{"formula": "polar orthorhombic HfO₂ (Pca2₁) with N on 3.12% of anion sites, charge-compensated by vacancies on 1.56% of O sites", "case": "(111) film at +2% biaxial strain, Hf32O61N2 cell", "xc": "r2SCAN+rVV10", "d_polar, anion average, referenced to fluorite sites [Å]": 0.254}